When CoMnSc2O6 [P2_1/c] is calculated with r²SCAN+U, the electron density-of-states effective mass is 5.6 m₀, the conduction-band effective DOS at room temperature is 3.3e+20 cm⁻³, the gap to the next-higher conduction band in the same spin channel is 0.00 eV, the energy offset to the CBM of the other spin channel is 0.70 eV, the effective mass (holes) is 1.8 m₀ and the valence-band density-of-states effective mass is 2.4 m₀.
When Sr3Ir2O7 [P2/c] is calculated with r²SCAN shifted to the HSE06 gap, the direct absorption edge (α = 10 μm⁻¹) is 1.48 eV, the direct optical absorption coefficient α at λ = 589 nm is 54 per μm and the ideal solar cell efficiency η (thickness L = 0.5 μm, direct absorption) is 30.7 %.
We ran DFT-r2SCAN on manganese thiogallate [I-42m] and found that its shear modulus is 24.4 GPa, its Young's modulus is 62.5 GPa, its Poisson's ratio σ is 0.28, its calculated density is 3.54 g/cm³, its bulk modulus is 46.4 GPa and its Ranganathan–Ostoja-Starzewski anisotropy index is 1.6. Measurements on MnGa2S4 (α, C2/c) find a density of 3.6 g/cm³ (X-ray density).
When La2Ni3GaSi4 [P-4m2] is calculated with DFT-r2SCAN, the ratio of absorption cross-section to particle volume for a small sphere suspended in water at wavelengths of 400 to 700 nm is 15 μm²/μm³ and the ratio of absorption cross-section to particle volume for a small sphere suspended in water at wavelengths of 700 to 1350 nm is 6.8 μm²/μm³.